Computed values

Calculations on C10H28Co2N2O18 [P-1] with r2SCAN+U+rVV10 yield a pressure derivative of the band gap of -14.2 meV/GPa, a calculated V(dE_g/dV) of 0.37 eV, a calculated volume deformation potential of the minimum direct band gap of 0.48 eV, a d ln M/d ln V of -0.01 and a bulk modulus B of 25.9 GPa.
With r2SCAN+rVV10 shifted to the HSE06 gap, we obtain for MnRb2Se6Zr2 [C2/m] a refractive index n (λ → ∞) of 2.58, a high-frequency dielectric constant ε∞ of 6.67, a 589 nm refractive index of 3.26, a Δn (long-wavelength limit) of 0.369, an optical birefringence at 589 nm of 1.157 and a direct absorption onset at α = 1 μm⁻¹ of 1.98 eV.
Calculations on Cu2Ga3Mg2 [C2/m] with r2SCAN yield a mean atoms-in-molecules (AIM) basin volume for Mg of 6.7 Å^3, a mean atoms-in-molecules (AIM) basin volume for Cu of 19.3 Å^3 and a mean atoms-in-molecules (AIM) basin volume for Ga of 20.1 Å^3.
With r2SCAN, we obtain for BCo2GeLa [I4mm] a La 5d PDOS at EF (states/eV/La atom) of 0.79, a La 4f PDOS at EF (states/eV/La atom) of 0.10, a Co 3d PDOS at EF (states/eV/Co atom) of 0.55, a Ge 4s PDOS at EF (states/eV/Ge atom) of 0.011, a Ge 4p PDOS at EF (states/eV/Ge atom) of 0.31 and a B 2p PDOS at EF (states/eV/B atom) of 0.10.